Computed values

## CSi₇ (I4̄2m, tetragonal), neutral Si vacancy (site 2 of 3), 32-atom host supercell, Si-rich regime
HSE06 results
remark: doubtful: it includes the strain energy of another functional's geometry
energy of formation: 3.91 eV

## Rh₆Sc₅Zr (C2/m, monoclinic), Ag replacing Rh (next to 6 Sc and 2 Zr), site fraction 1/18
PBEsol results
electronic DOS in a window of about ±0.4 eV centered on the Fermi energy: 0.565 states/eV per atom

## Ge₇Rh₅ (I4mm, tetragonal), Si replacing Ge (site 1 of 3), site fraction 1/21
r²SCAN+SOC results
remark: doubtful: it includes the strain energy of another functional's geometry
ΔE_sub: -0.22 eV

## BaSbTl (P6₃mc, hexagonal), (101̄0) surface, d_slab = 8.4 Å
HISS results
calculated Eg^dir: 0.747 eV

## NbO₄Ru (I4₁md, tetragonal)
PBEsol results
electronic DOS in a window of about ±0.4 eV centered on the Fermi energy: 0.383 states/eV per atom
spin polarization near EF: -2.64 %
highest spin magnetic moment among all atomic sites: 0.340 μ_B

## PtCu3 (Pm-3m), Zr substituting for Pt, 1 in 8
r²SCAN+SOC results
remark: doubtful: it includes the strain energy of another functional's geometry
ΔE_sub: 0.63 eV

## Co₃TaTi₂ (Imma, orthorhombic)
r2SCAN results
lattice parameter a: 4.076 Å
unit cell dimension b: 6.544 Å
unit-cell edge length c: 11.77 Å
density ρ: 9.592 g/cc
mean nearest-neighbour distance: 2.511 Å
minimum interatomic distance: 2.467 Å

## Al₂Mg₂Zn₃, (010) slab, ~10 Å thick, indexed on the ordered crystal's axes
HSE06 results
calculated energy band gap: 0.00 eV

## Cr₃Ti₂W (P4/mmm, tetragonal)
BEEF-vdW results
electronic DOS in a window of about ±0.4 eV centered on the Fermi energy: 1.268 states/eV per atom
spin polarization near EF: -17.40 %
highest spin magnetic moment among all atomic sites: 1.416 μ_B

## N₂PU₂ (P3̄m1, trigonal), (112̄0) surface, d_slab = 5.6 Å
LDA results
net magnetic moment μ: 0.47 μ_B/atom

## HgP₂ (P3̄m1, trigonal), neutral P-on-Hg antisite defect, cell size N_atoms = 27
HSE06+D3(BJ) results
electronic DOS in a window of about ±0.4 eV centered on the Fermi energy: 0.129 states/eV per atom

## AuCoIn (P3m1, trigonal)
PBEsol results
bulk modulus B0: 140 GPa